DFT results

Sn3PbSe4 [Pm-3m] / DFT (LDA) (remark: doubtful: it includes the strain energy of another functional's geometry) / energy of mixing from PbSe and SnSe in the Fm-3m structure: 2.371 meV/atom
SnPb3Se4 [Pm-3m] / PBE0 (remark: doubtful: it includes the strain energy of another functional's geometry) / energy of mixing from PbSe and SnSe in the Fm-3m structure: 1.775 meV/atom
SnPbSe2 [P4/mmm] / DFT (LDA) (remark: doubtful: the cell and its end members may not have kept one structure) / energy of mixing from PbSe and SnSe in the Fm-3m structure: 3.756 meV/atom